Simulation summary

| formula | space group | method | remark | electronic density of states near the Fermi level (within about 0.4 eV) [states/eV per atom] |
|---|---|---|---|---|
| V2Rh2ZnIn | P4mm | optPBE-vdW | doubtful | 0.863 |